First-principles data

Formula & Case & Functional & Remark & Log10 of the rate constant of crossing the barrier in s⁻¹ (from the adsorbed state, 100 °C) & Log10 of the rate constant of crossing the barrier in s⁻¹ (from the adsorbed state, 200 °C) & Log10 of the rate constant of crossing the barrier in s⁻¹ (from the adsorbed state, 300 °C) & Log10 of the rate constant of crossing the barrier in s⁻¹ (from the adsorbed state, 400 °C) \\
\hline
α-cristobalite SiO$_2$(101) with a single-silanol surface concentration of 4.9 × 10¹⁴ cm⁻² & reaction O-H* + Ti(C5Me5)(OMe)3 → O-Ti(OMe)3* + C5Me5H (first ligand exchange), simulation cell of area 1.63 nm² & transition-state theory on r²SCAN+rVV10 & this method missed its lab check on barriers & -1.7 & 1.4 & 3.4 & 4.8 \\